Computed values

normal Si-N bond in the near-interface region of the Si3N4/Si(001) stack, 1.8 Å into the amorphous Si3N4 from interface 1, total charge 0, reaction: among the atoms of Si-N + H2, a step that breaks H-H and forms Si-H, Si-H and N-H
functional: RPBE
remark: one path at one site in one model; a more direct path may be much lower; not checked against measurements
relative energy of the transition state (zero: separated neutral site and H2 gas molecule): 2.07 eV

an O vacancy near the interface of amorphous Al2O3 on ZnO(11-20), 2.3 Å into the ZnO from interface 1, total charge 0, reaction: the O vacancy + H2 → 2 H on its cations
functional: DFT-r2SCAN
remark: one path at one site in one model; more than one step, with one saddle converged; not checked against measurements
relative energy of the transition state (zero: separated neutral site and H2 gas molecule): 1.95 eV

near-interface V_O, SiO2 on Si-strained Si0.5Ge0.5(001), 5.7 Å into the amorphous SiO2 from interface 1, total charge 0, reaction: Si-Si + H2 → Si-H + H-Si
functional: DFT-HSE06
remark: one path at one site in one model; not checked against measurements
relative energy of the transition state (zero: separated neutral site and H2 gas molecule): 2.35 eV
final-state energy, EFS, with the bare neutral site and H2 in the gas phase as the energy zero: -1.18 eV

a regular Al-O bond near the interface of Al2O3 on In-terminated InAs(001), 2.4 Å into the amorphous Al2O3 from interface 1, the upper cation-terminated (001) face of InAs against Al2O3, total charge 0, reaction: among the atoms of Al-O + H2, a step that breaks O-Al, O-Al, Al-O, Al-O, Al-O, Al-O and H-H and forms In-H, Al-O, Al-O, O-Al and O-H
functional: DFT-r2SCAN
remark: one path at one site in one model; a more direct path may be much lower; HSE06 and r2SCAN have different tops; not checked against measurements
relative energy of the transition state (zero: separated neutral site and H2 gas molecule): 1.47 eV